DFT results

DFT (r2SCAN) run on Pt-Al compound Pt5Al3 (Pbam), B interstitial finished: B–host binding energy for a single guest atom = -2.00 eV, volume occupied by a single inserted B atom = 13.3 Å³, change in total magnetic moment of the cell on adding one B atom = 0.00 μB
r²SCAN+rVV10 run on ordered Hg0.75Zn0.25Se (I-42m), B interstitial finished: B–host binding energy for a single guest atom = -2.30 eV, volume occupied by a single inserted B atom = -2.1 Å³, change in total magnetic moment of the cell on adding one B atom = 0.00 μB
DFT (r2SCAN) run on hafnium niobium carbide HfNb3C4 (Pm-3m), B interstitial finished: B–host binding energy for a single guest atom = -2.70 eV, volume occupied by a single inserted B atom = 8.7 Å³, change in total magnetic moment of the cell on adding one B atom = 0.00 μB
DFT (r2SCAN) run on scandium indium nitride Sc2InN (P6_3/mmc), B interstitial finished: B–host binding energy for a single guest atom = -1.51 eV, volume occupied by a single inserted B atom = 4.4 Å³, change in total magnetic moment of the cell on adding one B atom = 0.00 μB
DFT (r2SCAN) run on Sc5As4Te (Immm), interstitial B finished: B–host binding energy for a single guest atom = -2.76 eV, volume occupied by a single inserted B atom = 5.0 Å³, change in total magnetic moment of the cell on adding one B atom = 0.00 μB
DFT (r2SCAN) run on Sc3HfN4 (Cmmm), interstitial B finished: B–host binding energy for a single guest atom = -5.03 eV, volume occupied by a single inserted B atom = 14.7 Å³, change in total magnetic moment of the cell on adding one B atom = 0.00 μB
DFT (r2SCAN) run on Zr3InN (Cmcm), interstitial B finished: B–host binding energy for a single guest atom = -0.75 eV, volume occupied by a single inserted B atom = 7.6 Å³, change in total magnetic moment of the cell on adding one B atom = 0.00 μB
DFT (r2SCAN) run on Sc3PS2 (Immm), B interstitial finished: B–host binding energy for a single guest atom = -2.63 eV, volume occupied by a single inserted B atom = 8.8 Å³, change in total magnetic moment of the cell on adding one B atom = 0.00 μB
DFT (r2SCAN) run on cobalt nickel silicide CoNiSi4 (P4/mmm), B interstitial finished: B–host binding energy for a single guest atom = -3.40 eV, volume occupied by a single inserted B atom = 7.1 Å³, change in total magnetic moment of the cell on adding one B atom = 0.59 μB
DFT (r2SCAN) run on barium platinum silicide BaPtSi2 (Pmmn), B interstitial finished: B–host binding energy for a single guest atom = -2.18 eV, volume occupied by a single inserted B atom = 13.1 Å³, change in total magnetic moment of the cell on adding one B atom = 0.00 μB
DFT (r2SCAN) run on yttrium zinc silicide Y4ZnSi3 (Pmm2), B interstitial finished: B–host binding energy for a single guest atom = -1.20 eV, volume occupied by a single inserted B atom = 4.1 Å³, change in total magnetic moment of the cell on adding one B atom = -0.33 μB
DFT (r2SCAN) run on Sc4ZrN5 (Immm), interstitial B finished: B–host binding energy for a single guest atom = -4.48 eV, volume occupied by a single inserted B atom = 8.1 Å³, change in total magnetic moment of the cell on adding one B atom = 0.00 μB
DFT (r2SCAN) run on tantalum gallium carbide Ta3GaC (Cmcm), B interstitial finished: B–host binding energy for a single guest atom = -1.63 eV, volume occupied by a single inserted B atom = 8.7 Å³, change in total magnetic moment of the cell on adding one B atom = 0.00 μB
DFT (r2SCAN) run on Zr4SiN2 (Cmcm), B interstitial finished: B–host binding energy for a single guest atom = -1.22 eV, volume occupied by a single inserted B atom = 9.2 Å³, change in total magnetic moment of the cell on adding one B atom = 0.00 μB
DFT (r2SCAN) run on zirconium nitride Zr4N3 (C2/m), B interstitial finished: B–host binding energy for a single guest atom = 1.28 eV, volume occupied by a single inserted B atom = 5.3 Å³, change in total magnetic moment of the cell on adding one B atom = 0.00 μB
DFT (r2SCAN) run on zirconium ruthenium oxide Zr3RuO (Cmcm), B interstitial finished: B–host binding energy for a single guest atom = -0.24 eV, volume occupied by a single inserted B atom = 9.3 Å³, change in total magnetic moment of the cell on adding one B atom = 0.00 μB
DFT (r2SCAN) run on ordered In0.5Ga0.5N (Pmc2_1), B interstitial (remark: may include the filling of a band) finished: B–host binding energy for a single guest atom = -2.82 eV
DFT (r2SCAN) run on Ti2TaC2 (C2/c), interstitial B finished: B–host binding energy for a single guest atom = 1.25 eV, volume occupied by a single inserted B atom = 3.5 Å³, change in total magnetic moment of the cell on adding one B atom = 0.00 μB
DFT (r2SCAN) run on Ru-Pt compound RuPt8 (I4/mmm), B interstitial finished: B–host binding energy for a single guest atom = 0.16 eV, volume occupied by a single inserted B atom = 9.7 Å³, change in total magnetic moment of the cell on adding one B atom = -0.30 μB
DFT (r2SCAN) run on zirconium nitride Zr4N (Cmce), B interstitial finished: B–host binding energy for a single guest atom = 0.76 eV, volume occupied by a single inserted B atom = 7.4 Å³, change in total magnetic moment of the cell on adding one B atom = 0.00 μB
DFT (r2SCAN) run on ordered Sn0.125Ge0.875 (P-43m), B interstitial (remark: with the framework broken) finished: B–host binding energy for a single guest atom = -3.20 eV
DFT (r2SCAN) run on titanium monosulfide (TiS) (P6_3/mmc), B interstitial finished: B–host binding energy for a single guest atom = -2.96 eV, volume occupied by a single inserted B atom = 2.8 Å³, change in total magnetic moment of the cell on adding one B atom = 0.00 μB
DFT (r2SCAN) run on Nb3AlC (Cmcm), interstitial B finished: B–host binding energy for a single guest atom = -0.79 eV, volume occupied by a single inserted B atom = 9.0 Å³, change in total magnetic moment of the cell on adding one B atom = 0.00 μB
DFT (r2SCAN) run on ordered Hf0.2Zr0.8N (I4/m), B interstitial (remark: with one N atom pushed out of its site) finished: B–host binding energy for a single guest atom = -3.30 eV, volume occupied by a single inserted B atom = 13.5 Å³
DFT (r2SCAN) run on bismuth indium oxide BiInO4 (Cmmm), B interstitial finished: B–host binding energy for a single guest atom = 4.72 eV, volume occupied by a single inserted B atom = 17.3 Å³, change in total magnetic moment of the cell on adding one B atom = 0.00 μB
DFT (r2SCAN) run on Sc-Zn-Ga compound Sc2Zn3Ga3 (Pmmm), B interstitial (remark: with the framework broken) finished: B–host binding energy for a single guest atom = -1.00 eV
r²SCAN+rVV10 run on ordered Mg0.5Cd0.5Te (P-4m2), B interstitial finished: B–host binding energy for a single guest atom = -4.43 eV, volume occupied by a single inserted B atom = 20.1 Å³, change in total magnetic moment of the cell on adding one B atom = 1 μB
r²SCAN+rVV10 run on Cd3Se2S (Cc), B interstitial (remark: may include the filling of a band) finished: B–host binding energy for a single guest atom = -3.75 eV
DFT (r2SCAN) run on hafnium germanide HfGe (Pnma), B interstitial finished: B–host binding energy for a single guest atom = -1.78 eV, volume occupied by a single inserted B atom = 9.8 Å³, change in total magnetic moment of the cell on adding one B atom = 0.00 μB
DFT (r2SCAN) run on nickel palladium arsenide Ni8Pd3As4 (Fm-3m), B interstitial finished: B–host binding energy for a single guest atom = -1.19 eV, volume occupied by a single inserted B atom = 9.2 Å³, change in total magnetic moment of the cell on adding one B atom = 0.00 μB
DFT (r2SCAN) run on scandium indium oxide Sc4In2O9 (P-3c1), B interstitial (remark: may include the filling of a band, with the framework broken) finished: B–host binding energy for a single guest atom = -4.04 eV
DFT (r2SCAN) run on Co2AlSi2 (P-3m1), interstitial B (remark: with one Al atom pushed out of its site, with the framework broken) finished: B–host binding energy for a single guest atom = -1.66 eV